Computed values

HSE06 hybrid DFT run on Rb₂Na₄AsP (Pmm2, no. 25) (remark: doubtful) finished: harmonic average of the effective mass of holes over crystal directions = 1.100 m_e
DFT-LDA run on Ac₂SiBr₂ (P3̄m1, no. 164) (remark: doubtful) finished: harmonic average of the effective mass of holes over crystal directions = 0.481 m_e
r2SCAN+rVV10 run on Ca₂MnRe₃O₁₆ (Cm, no. 8) (remark: doubtful) finished: harmonic average of the effective mass of holes over crystal directions = 4.192 m_e
r2SCAN meta-GGA run on Rb₂BaCd₂Se₄ (C2/m, no. 12) (remark: doubtful) finished: harmonic average of the effective mass of holes over crystal directions = 1.061 m_e